DFT results

Crystal & System & Theory & Remark & Result \\
\hline
α-cristobalite SiO$_2$(101) at a single-silanol coverage of 4.9 groups/nm² & etch step (*O)2SiCl2 + HF(g) → (*O)SiCl2F + *OH (HF breaking the Si-O back bond; once the site has reacted with 1 HCl), supercell cross-section 1.63 nm² & transition-state theory on rev-vdW-DF2//r2SCAN+rVV10 & r2SCAN+rVV10 missed its lab check on barriers & common logarithm of the rate in s⁻¹ per empty site for crossing the barrier from the gas at 1 Torr and 25 °C -14.0; common logarithm of the rate in s⁻¹ per empty site for crossing the barrier from the gas at 1 Torr and 250 °C -7.1; common logarithm of the rate in s⁻¹ per empty site for crossing the barrier from the gas at 1 Torr and 600 °C -3.3; log10 of the forward rate constant (s⁻¹) at 25 °C, starting from the adsorbed reactant -13.3; log10 of the forward rate constant (s⁻¹) at 250 °C, starting from the adsorbed reactant -2.4; log10 of the forward rate constant (s⁻¹) at 600 °C, starting from the adsorbed reactant 3.3 \\
Ge(100)-(2×1), with one Cl on each dimer atom & etch step (*Ge)2GeCl2 + HCl(g) → (*Ge)GeCl3 + *GeH (HCl breaking the Ge-Ge back bond; once the site has reacted with 1 Cl2), 1.28 nm² cell & transition-state theory on r2SCAN+rVV10 & this method missed its lab check on barriers; a lower path may exist; includes the strain of a crowded layer & log10 of the pseudo-first-order rate constant in s⁻¹ per free site, from the gas at 1 Torr and 25 °C -12.3; log10 of the pseudo-first-order rate constant in s⁻¹ per free site, from the gas at 1 Torr and 250 °C -5.6; log10 of the pseudo-first-order rate constant in s⁻¹ per free site, from the gas at 1 Torr and 600 °C -1.9; base-10 logarithm of the forward rate constant in s⁻¹ at 25 °C, with the adsorbed state as the initial state -5.5 \\
(110)-oriented Si surface capped with H atoms & reaction GeH3SiH3(g) + H* → SiH3* + GeH4(g) (exchange with a surface group; the molecule's Si atom gives one of its own H atoms to the leaving group, and takes the surface's) at a surface Si atom, slab area 1.25 nm² per cell & transition-state theory on rev-vdW-DF2//r2SCAN+rVV10 & not checked against measurements & log_10 r for barrier crossing from the gas phase (r in s⁻¹ per unoccupied site, p = 1 Torr, T = 400 °C) -9.3; log_10 r for barrier crossing from the gas phase (r in s⁻¹ per unoccupied site, p = 1 Torr, T = 600 °C) -6.5; log_10 r for barrier crossing from the gas phase (r in s⁻¹ per unoccupied site, p = 1 Torr, T = 800 °C) -4.7; log_10 r for barrier crossing from the gas phase (r in s⁻¹ per unoccupied site, p = 1 Torr, T = 1000 °C) -3.4; log_10 k(400 °C) for barrier crossing by the adsorbed reactant (k in s⁻¹) -0.8; log_10 k(600 °C) for barrier crossing by the adsorbed reactant (k in s⁻¹) 2.3 \\
(100)-(2×1) Si$_{0.5}$Ge$_{0.5}$ with one Cl on each dimer atom & etch step (*Si)2GeCl2 + HCl(g) → (*Si)GeCl3 + *SiH (HCl breaking the Ge-Si back bond; once the site has reacted with 1 Cl2), initial Ge site coordination: 2 Cl at 2.14/2.24 Å + 2 Si at 2.37/2.46 Å, A$_{cell}$ = 1.22 nm² & transition-state theory on HSE06-D3(BJ)//r2SCAN+rVV10 & r2SCAN+rVV10 missed its lab check on barriers; includes the strain of a crowded layer; one random arrangement of the alloy & log10 of the pseudo-first-order rate constant in s⁻¹ per free site, from the gas at 1 Torr and 25 °C -19.4; log10 of the pseudo-first-order rate constant in s⁻¹ per free site, from the gas at 1 Torr and 250 °C -9.6; log10 of the pseudo-first-order rate constant in s⁻¹ per free site, from the gas at 1 Torr and 600 °C -4.3; base-10 logarithm of the forward rate constant in s⁻¹ at 25 °C, with the adsorbed state as the initial state -13.6; base-10 logarithm of the forward rate constant in s⁻¹ at 250 °C, with the adsorbed state as the initial state -2.7 \\